Simulation summary

crystal, space group, functional, result
triclinic Sc13In2, P-1, r²SCAN, states at the Fermi level per eV per atom of its element (Sc 3d) 0.91; states at the Fermi level per eV per atom of its element (In 5s) 0.015; states at the Fermi level per eV per atom of its element (In 5p) 0.29
orthorhombic Y2NiIrAl, Imm2, r²SCAN, states at the Fermi level per eV per atom of its element (Y 4d) 0.72; states at the Fermi level per eV per atom of its element (Ni 3d) 0.50; states at the Fermi level per eV per atom of its element (Ir 5d) 0.46; states at the Fermi level per eV per atom of its element (Al 3p) 0.79
tetragonal Ti2VPd, P4/mmm, r²SCAN, states at the Fermi level per eV per atom of its element (Ti 3d) 0.93; states at the Fermi level per eV per atom of its element (V 3d) 0.83; states at the Fermi level per eV per atom of its element (Pd 4d) 0.20
monoclinic Ce2AlGe6, C2/m, r²SCAN, states at the Fermi level per eV per atom of its element (Ce 5d) 0.40; states at the Fermi level per eV per atom of its element (Ce 4f) 0.65; states at the Fermi level per eV per atom of its element (Al 3p) 0.073; states at the Fermi level per eV per atom of its element (Ge 4s) 0.042; states at the Fermi level per eV per atom of its element (Ge 4p) 0.14
monoclinic NbO2, P2/c, r²SCAN, states at the Fermi level per eV per atom of its element (Nb 4d) 0.47; states at the Fermi level per eV per atom of its element (O 2p) 0.032
hexagonal La10Ga3Bi3, P-62m, r²SCAN, states at the Fermi level per eV per atom of its element (La 5d) 0.96; states at the Fermi level per eV per atom of its element (La 4f) 0.081; states at the Fermi level per eV per atom of its element (Ga 4s) 0.010; states at the Fermi level per eV per atom of its element (Ga 4p) 0.66; states at the Fermi level per eV per atom of its element (Bi 6s) 0.012; states at the Fermi level per eV per atom of its element (Bi 6p) 0.15
monoclinic Ca3CuZn, C2/m, r²SCAN, states at the Fermi level per eV per atom of its element (Ca 3d) 0.64; states at the Fermi level per eV per atom of its element (Cu 3d) 0.058; states at the Fermi level per eV per atom of its element (Zn 3d) 0.007
orthorhombic Ce2SnS5, Pbam, r²SCAN, states at the Fermi level per eV per atom of its element (Ce 5d) 0.015; states at the Fermi level per eV per atom of its element (Ce 4f) 0.69; states at the Fermi level per eV per atom of its element (Sn 5s) 0.023; states at the Fermi level per eV per atom of its element (Sn 5p) 0.002; states at the Fermi level per eV per atom of its element (S 3p) 0.011